First-principles data

At the DFT (r2SCAN) level, Zn at a Σ = 7 (0001) twist boundary in hcp Ru (energetically preferred site, 1.33 nm² of boundary area per solute atom) shows a shortest Zn-Ru distance from the solute of 2.58 Å, a Bader charge of the Zn solute of 0.30 e and a Voronoi volume of the Zn solute of 14.4 Å³.